First-principles data

crystal & case & theory & change in outward dipole moment per cell from the initial surface to the transition state [e Å] & Hirshfeld net atomic charge of the reacting silicon in the activated complex [e] & Hirshfeld net atomic charge of the reacting hydrogen in the activated complex [e] & Hirshfeld net atomic charge of the reacting boron in the activated complex [e] & Hirshfeld net atomic charge of the reacting oxygen in the activated complex [e] & outward dipole moment change Δμ per cell after the reaction step, relative to the surface before it, excluding any gas-phase product [e Å] \\
\hline
H-saturated Si(100)-2×1 (two H per dimer, one on each Si) & reaction Si-H* + B(OEt)3 → Si-B(OEt)2* + EtOH (ligand exchange on a hydrogen-ended surface), computational cell spanning 1.18 nm^2 & r2SCAN+rVV10 & 0.70 & -0.08 & 0.11 & 0.26 & -0.07 & 0.35 \\